DFT results

amorphous SiO2 bearing 4.1 OH groups per square nanometer, C atom (in C12H34N4Zr; bonded to 3 H and C; 5.1 Å above the adsorbate-free surface's top heavy atom) of reacted Zr(NEtMe)4 (turned into C12H34N4Zr (with H2 from the slab, on O)), coverage 0.69 per nm² by r2SCAN ΔSCF on r2SCAN+rVV10 geometries (remark: its lab check passed, but had no case like this; one small patch, and a learned potential made the glass; the surface is metastable, as it has a lower form; other products may be lower) => C 1s core-electron binding energy (CEBE) from the adsorbate-free substrate's vacuum level on a scale anchored to one measured line 291.38 eV